Mg-Sc-Ag compound Mg3ScAg4 (space group #123)
functional: PBEsol
lowest zone-center optical phonon frequency (negative if imaginary): 46.44 cm⁻¹
phonon-limited in-plane resistivity ρ_ab at 300 K: 12.00 μΩ cm
phonon-limited electrical resistivity ρ_c at 300 K: 10.31 μΩ cm
λ_ep: 0.298
electron mean free path λ (300 K): 9.920 nm

K2NiF4-type F4MgRb2 (space group #139)
functional: LDA
lowest zone-center optical phonon frequency (negative if imaginary): 90.29 cm⁻¹

AlAs3Ga3P (space group #25)
functional: r²SCAN
lowest zone-center optical phonon frequency (negative if imaginary): 73.13 cm⁻¹

TiGaSi (space group Cmcm), -1.2% biaxial strain in the (001) plane
functional: PBEsol
lowest zone-center optical phonon frequency (negative if imaginary): 113.1 cm⁻¹

PbCd2ZnSe4 (lead cadmium zinc selenide) (space group #6)
functional: PBEsol
lowest zone-center optical phonon frequency (negative if imaginary): 18.52 cm⁻¹

Sr4Zn3HgAs4 (space group P1)
functional: MACE-MPA-0 (machine-learned potential)
lowest zone-center optical phonon frequency (negative if imaginary): 38.46 cm⁻¹

TiSn2O6 (titanium tin oxide) (space group #162), in the ZrSn2O6 lattice
functional: LDA
lowest zone-center optical phonon frequency (negative if imaginary): 91.82 cm⁻¹
average high-frequency dielectric constant: 6.163
direction-averaged n(0): 2.483
birefringence Δn (n_e − n_o): 0.078

BiMg2Rb2Sb (space group #99)
functional: r²SCAN
lowest zone-center optical phonon frequency (negative if imaginary): 58.76 cm⁻¹
orientation-averaged phonon thermal conductivity at 300 K: 2.638 W/(m·K)
lattice contribution to the thermal conductivity normal to the c axis at 300 K: 3.480 W/(m·K)
κ_L,c(300 K): 0.954 W/(m·K)
average lattice thermal conductivity of the isotopically pure crystal at 300 K: 2.699 W/(m·K)

Sc2HfGa (space group P4/mmm)
functional: HSEsol
lowest zone-center optical phonon frequency (negative if imaginary): 104.3 cm⁻¹

CdInNO (space group #26), in the ZnInNO lattice
functional: SevenNet-l3i5 (machine-learned potential)
lowest zone-center optical phonon frequency (negative if imaginary): 34.69 cm⁻¹

Mo-Ni-Al compound MoNi2Al (space group #123), under +1.5% shear between [110] and [001]
functional: PET-OMat-S (machine-learned potential)
lowest zone-center optical phonon frequency (negative if imaginary): 153.8 cm⁻¹

indium disilicate (space group #227)
functional: PBEsol
lowest zone-center optical phonon frequency (negative if imaginary): 47.67 cm⁻¹

In5N2P2As (space group R3m), +0.8% biaxial strain in the (0001) plane
functional: r²SCAN
lowest zone-center optical phonon frequency (negative if imaginary): 34.46 cm⁻¹

Ge2LaNiSn (space group #107), in the LaPtGe2Sn lattice
functional: r²SCAN
lowest zone-center optical phonon frequency (negative if imaginary): 75.97 cm⁻¹

VRuIrGa (space group F-43m), at 4.5 GPa
functional: PBEsol
lowest zone-center optical phonon frequency (negative if imaginary): 185.1 cm⁻¹

Zn-Al compound Zn3Al (space group #12), (010)-plane biaxial strain: +1%
functional: HISS
lowest zone-center optical phonon frequency (negative if imaginary): 80.00 cm⁻¹

Ca3LaFe4C4 (space group I4mm), -1.5% biaxial strain in the (100) plane
functional: r²SCAN
lowest zone-center optical phonon frequency (negative if imaginary): 87.73 cm⁻¹

Ta-Nb-W-Mo compound TaNbWMo (space group #216)
functional: PET-OMat-S (machine-learned potential)
lowest zone-center optical phonon frequency (negative if imaginary): 164.2 cm⁻¹

Gd-Zn-Al compound GdZn2Al2 (space group #139)
functional: HSE06
lowest zone-center optical phonon frequency (negative if imaginary): 84.85 cm⁻¹

V2Ni2GeSi (space group P4mm)
functional: PBEsol
lowest zone-center optical phonon frequency (negative if imaginary): 129.8 cm⁻¹
phonon-limited in-plane resistivity ρ_ab at 300 K: 51.73 μΩ cm
phonon-limited electrical resistivity ρ_c at 300 K: 19.75 μΩ cm
λ_ep: 0.299
electron mean free path λ (300 K): 3.439 nm

Pb4Se2SnTe3 (space group #160)
functional: PBEsol
lowest zone-center optical phonon frequency (negative if imaginary): 32.20 cm⁻¹

Ba3Al2MoO9 (barium aluminum molybdenum oxide) (space group #164), under 4 GPa
functional: r²SCAN
lowest zone-center optical phonon frequency (negative if imaginary): 113.0 cm⁻¹

Ba-Pd-Cu-Ga compound BaPdCuGa (space group #160)
functional: PBEsol
lowest zone-center optical phonon frequency (negative if imaginary): 48.57 cm⁻¹
phonon-limited in-plane resistivity ρ_ab at 300 K: 22.05 μΩ cm
phonon-limited electrical resistivity ρ_c at 300 K: 108.3 μΩ cm
λ_ep: 0.652
electron mean free path λ (300 K): 4.390 nm

HgSe2Te2Zn3 (space group #156), +1.5% uniaxial deformation along [11-20]
functional: SevenNet-0+D3(BJ) (machine-learned potential)
lowest zone-center optical phonon frequency (negative if imaginary): 21.91 cm⁻¹